Computed values

Crystal; Space group; Case; Theory; Result
GeBiSbTe4; -; 2D slab, biaxial strain ε∥ = +1%; PET-OMAD-S (machine-learned potential); "total energy per atom referenced to zero strain 1.108 meV/atom; average in-plane stress σ2D (+ tensile, − compressive) 0.771 N/m"
alpha-tin; -; ε_[001] = +0.8%, uniaxial; PET-OMAD-S (machine-learned potential); "total energy per atom referenced to zero strain 0.262 meV/atom; uniaxial normal stress (compression negative) 0.304 GPa"
CoPtSi2; Pmc2_1, No. 26; ε_[100] = +2.4%, uniaxial; PET-OMat-S (machine-learned potential); "total energy per atom referenced to zero strain 2.241 meV/atom; uniaxial normal stress (compression negative) 2.360 GPa"
In2S3 (indium(III) sulfide); R-3m, No. 166; (0001)-plane biaxial strain: +1.5%, cell clamped out of plane; r2SCAN+rVV10; "total energy per atom referenced to zero strain 4.979 meV/atom; mean in-plane stress (negative in compression) 2.388 GPa"
hexagonal diamond silicon; -; ε_[1-100] = +1.2%, uniaxial; SCC-DFTB (tight binding); "total energy per atom referenced to zero strain 1.464 meV/atom; uniaxial normal stress (compression negative) 1.920 GPa"
SrAgBi; P63/mmc; +3.38% shear strain between [11-20] and [0001]; r2SCAN; "total energy per atom referenced to zero strain 2.278 meV/atom; τ 0.710 GPa"
Si4Ge3Sn; Pm, No. 6; biaxially strained by -1% in the (001) plane; PET-OMat-S (machine-learned potential); "total energy per atom referenced to zero strain 2.229 meV/atom; mean in-plane stress (negative in compression) -1.547 GPa"
NbZrHf2O8; Pmm2, No. 25; (001)-plane biaxial strain: +2%, cell clamped out of plane; PET-OMAD-S (machine-learned potential); "total energy per atom referenced to zero strain 16.36 meV/atom; mean in-plane stress (negative in compression) 11.51 GPa"